Calculated properties

Calculations on an individual V atom on an uncovered InP(110) substrate with r²SCAN+rVV10 (remark: functionals disagree on its spin) yield a distance to the nearest P atom (at the easiest hop's saddle) of 2.47 Å, a height above the clean surface's outermost atom (at the easiest hop's saddle) of 0.00 Å, a Bader charge (at the easiest hop's saddle) of 1.00 e and a magnitude of its Hirshfeld spin moment (at the easiest hop's saddle) of 2.83 μB.